DFT results

Crystal	Space group	Theory	Result
monoclinic Nb$_{2}$PdSn	P2$_{1}$/m	r²SCAN	states at Fermi level with spin-orbit coupling 0.55 per eV per atom
orthorhombic La4310	Cmce	r2SCAN+U	interband ε2 (0.5 eV) 1.9; interband ε2 (0.75 eV) 4.6; interband ε2 (1 eV) 5.8; interband ε2 (1.25 eV) 5.3; interband ε2 (1.5 eV) 4.1; interband ε2 (2 eV) 1.8
AuCu3-type Ir$_{3}$U	-	r²SCAN	bulk modulus 274 GPa
orthorhombic C$_{7}$H$_{3}$N$_{3}$O$_{4}$	Pbcn	r2SCAN+rVV10	electrons per atom (filled shells, N 2p) 2.4; band centre from the valence band top (filled shells, N 2p) -5.16 eV